Task: estimate the HSE06 on r²SCAN geometries result for an O atom (bonded to 1 In and 2 Zn; 3.17 Å from the defect) at interstitial H (charge -1; as a hydroxyl; nearest metals Zn at 2.6 Å, Zn at 2.7 Å, Zn at 2.9 Å, Ga at 3.0 Å and In at 3.2 Å) in amorphous In-Ga-Zn-O (In:Ga:Zn = 1:3:6) (remark: such values missed their lab check; a learned potential made the glass; it may ionize in a larger cell; metals trap two of the electrons, and in HSE06 such forms are almost never as stable as charge +1).
Answer: quadrupole coupling C_Q of ¹⁷O 4.85 MHz

Q: What does r2SCAN give for a Bi substitutional on N (BiN) in niobium nitride in P-6m2 (remark: not checked against measurements)?
A: The solution energy (against bulk Bi and N2) is 12.79 eV.

Task: estimate the rev-vdW-DF2//r²SCAN+rVV10 result for the reaction Sc* + 3 F* + 2 Hacnac(g) → Sc vacancy + ScF(acnac)2(g) + 2 HF(g) (acnac = 4-iminopent-2-en-2-olate) at a top Sc atom (originally bonded to 5 F) on five-coordinate site of ScF₃(100) (lateral cell area of 1.62 nm²) (remark: r2SCAN+rVV10 missed its lab check on which materials etch; includes a rearrangement of the surface; the vacancy's form may be peculiar to r2SCAN+rVV10).
Answer: overall reaction energy per atom removed 4.56 eV

Task: estimate the PBEsol on HSE06 geometries result for Al on Hf's site next to interstitial H in HfZrO4 in Pc (polar orthorhombic phase, Hf and Zr in alternate (001) planes, charge -1, spin 1/2, about C1 symmetry, nucleus: O with 2 Hf at 2.13 to 2.26 Å and 2 Zr at 2.15 to 2.21 Å, 2.21 Å from the atom with the most spin) (remark: this charge is never the stable one).
Answer: isotropic ¹⁷O hyperfine coupling a -3.81 MHz, axial ¹⁷O hyperfine coupling b (A∥ = a + 2b) -4.19 MHz and net spin on the atom (in its Voronoi cell) 0.057 electrons

Task: estimate the rev-vdW-DF2 result for AlCl₃* → AlCl₂* + Cl* on Al/Co-terminated CoAl(110) with 6.6 Cl/nm² preadsorbed (simulation cell of 0.91 nm² in the surface plane) (remark: this method missed its lab check on clean surfaces' barriers; the saddle has no imaginary mode on a rigid slab; the layer rearranges into a higher form than its reference, and a lower one may exist).
Answer: energy of the transition state less that on the clean surface, both relative to the gas 1.34 eV

Task: estimate the PBEsol (partly with r²SCAN force constants) + T-matrix and Boltzmann transport result for interstitial F (Fᵢ) in sapphire (alumina) (charge +1, defect conc. 1E20 cm-3, w/o free-carrier scattering) (remark: the same calculation in r2SCAN missed its lab check on dopants that give free carriers; the defect's scattering is probably a little low).
Answer: mean phonon-defect scattering rate from the force-constant change alone (2 THz) 2.4 ns⁻¹, mean phonon-defect scattering rate from the force-constant change alone (3 THz) 18 ns⁻¹, mean phonon-defect scattering rate from the force-constant change alone (4 THz) 140 ns⁻¹, mean phonon-defect scattering rate from the force-constant change alone (6 THz) 130 ns⁻¹, mean phonon-defect scattering rate from the force-constant change alone (8 THz) 110 ns⁻¹ and mean phonon-defect scattering rate from the force-constant change alone (12 THz) 140 ns⁻¹

Task: estimate the r2SCAN result for an In atom (neighbours O at 2.05, 2.05, 2.14, 2.19 and 2.35 Å; nearest metal Zn at 2.84 Å; 4.97 Å from the defect) at an O vacancy with one H 3.9 Å away (charge 0; as H on metal; the missing O was bonded to 1 In and 3 Zn; the metals nearest to the vacant site are In at 1.9 Å, Zn at 1.9 Å, In at 2.4 Å, In at 2.6 Å and Zn at 3.2 Å) in amorphous ternary oxide containing indium and zinc in a mole ratio of 1 to 2 (remark: a learned potential made the glass; it may ionize in a larger cell; this form is never the stable one in HSE06).
Answer: net s spin on the atom (in its PAW sphere) 0.001 electrons, net p spin on the atom (in its PAW sphere) 0.001 electrons and net d spin on the atom (in its PAW sphere) 0.000 electrons

Task: estimate the harmonic transition-state theory on rev-vdW-DF2 result for the reaction Ru(tmm)(CO)3* → Ru(tmm)(CO)2* + CO* on Ru(10-15) precovered with 11.8 H per nm² (1.69 nm² cell, tmm: trimethylenemethane) (remark: this method missed its lab check on clean surfaces' barriers; a ligand is bound by another atom than usual; may be too fast, as any rise to the separated fragments isn't counted).
Answer: log10 of the forward rate constant in s⁻¹ (200 °C) 12.5, log10 of the forward rate constant in s⁻¹ (300 °C) 12.5 and log10 of the forward rate constant in s⁻¹ (400 °C) 12.6

Task: estimate the PBEsol on HSE06 geometries result for the C-Ti pair (CO–TiHf) in monoclinic hafnium oxide (charge +1, spin 1/2, on the O site with 3 Hf at a mean 2.08 Å, about C1 symmetry, nucleus: Ti with 1 C at 1.96 Å and 6 O at 1.99 to 2.23 Å, part of the defect, 1.96 Å from the atom with the most spin) (remark: not checked against measurements; this charge is never the stable one).
Answer: quadrupole coupling eQVzz/h of ⁴⁷Ti -32.6 MHz

Q: What does PBEsol give for polar o-ZrO₂ co-doped on the cation sublattice with Sr (3.12%) and Nb (6.25%) (zero pressure, one Zr₂₉Nb₂SrO₆₄ SQS)?
A: The mean static permittivity (at fixed strain) is 27.7, the static permittivity along the long axis a (at fixed strain) is 23.9, the static permittivity along b (at fixed strain) is 30.8 and the static permittivity along the polar axis c (at fixed strain) is 28.5.

Task: estimate the r²SCAN+rVV10 result for the etch step (*Ge)2GeH2 → the surface without it + GeH2(g) (GeH2 leaving; once the site has reacted with 1 H2) on Si0.5Ge0.5(100)-(2×1), with one H on each dimer atom (1.22 nm² cell) (remark: this method missed its lab check on barriers; no saddle was found; one random arrangement of the alloy).
Answer: activation barrier 4.02 eV

Task: estimate the DD-r²SCAN + one-dimensional multiphonon theory with HSE06 coupling result for the Al-vacancy pair (AlGa–VGa) in hexagonal gallium nitride (net spin moment: 2 μB for charge -1, 1 μB for charge -2) (remark: from an extrapolated curve; other routes probably dominate; such values missed their lab check badly, and real capture can be far faster).
Answer: direct multiphonon capture cross-section at 300 K (hole capture at charge -2) 1.8e-22 cm²

Q: What does r2SCAN give for an O atom (bonded to 3 Ga; 2.74 Å from the defect) at interstitial H (charge +1; as a hydroxyl; nearest metals Ga at 2.3 Å, Ga at 2.4 Å, Ga at 2.7 Å, Ga at 2.9 Å and Ga at 3.1 Å) in amorphous ternary oxide containing gallium and zinc in a mole ratio of 5 to 1 (remark: such values missed their lab check; a learned potential made the glass)?
A: The quadrupole coupling C_Q of ¹⁷O is 5.25 MHz and the field-gradient asymmetry η is 0.39.

Task: estimate the HSE06 on r²SCAN geometries result for a Ga atom (bonded to 4 O at 1.84 to 1.92 Å) in amorphous ternary oxide containing indium and gallium in a mole ratio of 1 to 2 (defect-free, melt-quenched sample 3) (remark: such values missed their lab check; a learned potential made the glass).
Answer: quadrupole coupling C_Q of ⁷¹Ga -15.3 MHz

Q: What does RPBE on r²SCAN geometries give for a vanadium substitutional on Al in copper dialuminide in I4/mcm?
A: The magnetic moment of V is 2.03 μB.

Task: estimate the RPBE result for Ru substituting for Ni at the Σ5 (210)[001] symmetric tilt grain boundary in fluorite NiSi2 (one solute atom per 1.30 nm²) (remark: not checked against measurements; the cut leaves faces that lie above the crystal's plain ones).
Answer: Rice-Wang change in the work of separation per solute atom (negative if embrittling) (solute left where the cleavage finds it) 0.74 eV